Calculated properties

| Formula | Symmetry | Functional | Remark | Result |
|---|---|---|---|---|
| Al₄CuTa | P4/mmm | DFT (PBEsol) | - | lowest Γ-point phonon frequency excluding acoustic modes (imaginary reported as negative) 130.4 cm-1; basal-plane resistivity due to electron-phonon scattering at 300 K 25.20 μΩ cm; c-axis resistivity due to electron-phonon scattering at 300 K 21.20 μΩ cm; electron-phonon coupling constant λ 0.483; average distance an electron travels between collisions at 300 K 5.573 nm |
| La2SeSF2 | Imm2 | DFT-LDA | doubtful: it includes the strain energy of another functional's geometry | ΔH_mix relative to LaSF (P6̄m2) and LaSeF (P6̄m2) 6.787 meV per atom |